At the PBEsol level, Cu diffusing along the (112̄4)[11̄00] STGB of hcp Ru (remark: the same calculation in r2SCAN missed its lab check) shows a diffusion barrier of the Cu_RuV_Ru pair along [11̄00] of 1.71 eV, a diffusion barrier of the Cu_RuV_Ru pair along [224̄3̄] of 1.75 eV, a copper interstitial or interstitialcy migration barrier in the [11̄00] direction of 2.32 eV and a copper interstitial or interstitialcy migration barrier in the [224̄3̄] direction of 1.97 eV.